First-principles data

Compound, Theory, Carbon-silicon distance in the activated complex (bond being broken) [Å], "C–H distance in the transition state, forming bond [Å]", Magnitude of the imaginary frequency at the transition state in the rigid-slab approximation [cm⁻¹], q_Bader(ads) at the TS [e], "ZPE correction to Ea,fwd [eV]"
reaction SiCH3* + H* → CH4* + Si* on Pt(111), rev-vdW-DF2, 2.16, 1.36, 1163, 1.50, -0.01